Simulation summary

According to DFT-PBE, a (1 0 0) slab of ordered PbS0.5Se0.5 (Pmmn) (8.6 Å thick layer) has a mean nearest-neighbor separation of 2.775 angstrom, a slab thickness between the outermost nuclei of 6.498 angstrom and a shortest interatomic distance of 2.736 angstrom.

At the DFT-PBEsol level, ordered In0.5Ga0.5Sb (P3m1) shows a formation energy from the elements of -0.06 eV atom⁻¹.

At the DFT-PBEsol level, a (0 1 0) slab of CSi7 (Cm) (3.6 Å thick layer) shows an electron affinity χ of 4.42 eV.

According to r2SCAN+D3(BJ), CsPbBrCl2 (P4/mmm) has a V/N of 37.7 Å^3/atom.

At the DFT (LDA) level, a Cu-on-Mn substitution in Mg3MnO4 (Pm-3m) (1-in-4 replacement) shows a total spin magnetic moment of the cell of 4 μB and a largest local magnetic moment (spin contribution) of 4.567 μB.

At the DFT (LDA) level, a (1 0 0) slab of ordered Sn0.5Ge0.5 (Pmma) (H-terminated 4.3 Å slab) shows an IP of 4.99 eV.

According to PBEsol+D3(BJ), neutral interstitial Pb in KPb2 (Fd-3m) (24-site supercell) (remark: doubtful) has a D(E) averaged from about 0.4 eV below to about 0.4 eV above E_F of 0.384 states/eV per atom.

According to DFT-r2SCAN, the (0001) surface of omega-Zr (P6/mmm) (5.2 Å film) has a mean nearest-neighbor separation of 2.895 angstrom, a slab thickness between the outermost nuclei of 2.811 angstrom and a shortest interatomic distance of 2.811 angstrom.